Computed values

At the rev-vdW-DF2 level, CH3C(C)CH(ads) → CH3CCH(ads) + C(ads) on mixed-terminated (Al/Co) CoAl(110) shows a C–C distance at the transition state (breaking bond) of 1.84 Å, an imaginary frequency of the transition state (magnitude, rigid slab) of 371 cm⁻¹, a net QTAIM charge on the adsorbate in the transition state of -2.36 e and a ZPVE correction to the forward barrier height of -0.03 eV.